DFT results

Formula & Symmetry & Case & Theory & Remark & Highest saddle-point energy relative to the substitutional solute [eV] \\
\hline
Ta & Im-3m & Rh migration by the interstitial mechanism & r2SCAN meta-GGA & this method missed its lab check & 4.10 \\
tungsten & Pm-3n & Ir_i migration & PBEsol on r²SCAN geometries & the same calculation in r2SCAN missed its lab check & 7.91 \\